DFT (r2SCAN) run on Cd2HgSTe2 (I-4m2), neutral cadmium on the tellurium site, 30 atoms per supercell, pure elements as reference (remark: doubtful: it includes the strain energy of another functional's geometry) finished: defect formation enthalpy ΔH_f = 2.28 eV
TASK run on AgGaTe2 (silver gallium ditelluride) (I-42d) finished: computed maximum bandgap in the neighbourhood of the Fermi energy = 1.158 eV, computed E_gap (HOMO-LUMO) = 1.158 eV [measured: band gap 1.32 eV (chalcopyrite, 300 K)]
DFT (r2SCAN) run on β-bismuth tetratitanate, vanadium substituting for titanium (site 2 of 2), 1 out of 8 finished: net spin magnetisation per cell = 0.999 μB, largest local spin magnetic moment μ_spin = 0.896 μB
hybrid DFT (HSE06) run on Hf5TiN6 (R32), neutral hafnium-site vacancy (site 2 of 2), supercell of 48 atoms finished: density of states N(E) averaged over approximately E_F ± 0.4 eV = 0.218 states/eV per atom